Calculated properties

crystal	method	result
negatively charged NV center in diamond with back-site silicon, a strain of (+0.1%, +0.1%, 0%) and isotopic abundances of 0.53% ¹³C and 10% ²⁹Si	r²SCAN with core polarisation	isotropic hyperfine coupling of ¹³C at C1 155 MHz
neutral VV center in 3C-SiC with 0.5% ¹³C and 1.5% ²⁹Si under (−2, −2, 0)% strain	VASP (PBE) and PyCCE	isotropic hyperfine coupling of ¹³C at C1 57.9 MHz; number of nuclear memories per center 0.220; inhomogeneous dephasing time T2* 4.75 µs; spin–spin relaxation time T2 (Hahn echo) 2.99 ms